Simulation summary

compound  system  theory  remark  ΔE_r for forming the adsorbed products from the non-interacting reactants [eV]
a-TiO₂ with a surface OH coverage of 4.1 per nm²  reaction O-H* + Ru(EtCp)(NC4H4) → O-Ru(NC4H4)* + EtCpH (Ru(EtCp)(NC4H4) = (ethylcyclopentadienyl)(pyrrolyl)ruthenium), 1.46 nm² supercell  HSE06-D3(BJ)//r2SCAN+rVV10  not checked against measurements; one patch of a glass that a learned potential made  0.05